| compound | symmetry | system | functional | result |
|---|---|---|---|---|
| perovskite YVO3 | Pnma | element: V | PBEsol+U+V | mean U by linear response 6.03 eV; mean V to the ligands by linear response 1.08 eV; d share of the valence-band top by PBEsol+U+V 51 % |
| Ag2MgSiTeSe3 | Cm | - | r2SCAN | calculated band gap 1.05 eV |
| Fe3AlSi2 | P6/mmm | - | r²SCAN+DMFT at 600 K with a fixed double counting | daylight transmittance of a metal's 10 nm film by DMFT 34 %; paramagnet's gap in DMFT's optics 0.0 eV; weight of the conductivity under 0.5 eV by DMFT, as a share of the bands' 72 %; absorption coefficient at 5000 nm by DMFT 34.2 per μm; reflectance at 5000 nm by DMFT 86 %; solar absorptance of a flat surface by DMFT 45.8 % |
| BaInO3 | Pm-3m | - | r2SCAN | share of the positive part of the expansion at 300 K that modes with a negative Grüneisen parameter cancel, by r2SCAN 0.00 %; mean linear thermal expansion at 300 K in the full quasi-harmonic approximation by r2SCAN 19.6 10⁻⁶/K |